YCo2Ga2 (I4/mmm), (100) surface, 4.0 Å film; HSEsol; DOS within ~0.2 eV of EF 0.514 states/eV per atom; spin polarization around the Fermi energy -11.99 %; largest local magnetic moment (spin contribution) 1.733 Bohr magnetons
BaNiAuP (#129); DFT (PBEsol); DOS within ~0.2 eV of EF 0.625 states/eV per atom; Voigt–Reuss–Hill shear modulus 30.20 GPa; aggregate Young's modulus Y (VRH) 79.77 GPa; elastic stiffness c11 134.4 GPa; elastic stiffness c12 46.82 GPa; elastic stiffness c13 48.98 GPa
platinum monosilicide, (100)-cut slab, roughly 8 angstroms thick; r2SCAN meta-GGA; DOS within ~0.2 eV of EF 0.329 states/eV per atom
hafnium digermanide (#63), (100) face, 3.8 Å thick layer; DFT (PBEsol) (remark: doubtful); DOS within ~0.2 eV of EF 0.751 states/eV per atom